* gaseous Pt(CO)3(CNMe), name: tricarbonyl(methyl isocyanide)platinum: ωB97M-V//ωB97X-D3(BJ) C 2p share of the extra electron's orbital in the fragmented anion 62 %, O 2p share of the extra electron's orbital in the fragmented anion 24 %, share of the extra electron's orbital in the fragmented anion that lies outside the free atoms' occupied shells 14 %, root-mean-square radius of the extra electron's orbital in the fragmented anion 2.4 Å